{"formula": "NbF5", "sg": "C2/m", "xc": "rev-vdW-DF2", "remark": "has imaginary modes", "maximum phonon frequency without non-analytical term correction (NAC) [1/cm]": 736, "zero-point vibrational energy [eV/atom]": 0.054, "molar vibrational entropy at 298 K (per mole of formula units) [J/(mol K)]": 164.9}
{"formula": "S adatom on bcc Mo(211), one per surface cell", "case": "slab supercell with a 146 Å² surface area per side", "xc": "DFT-r2SCAN", "average Mo-S bonding distance, added atoms to substrate atoms [Å]": 2.53}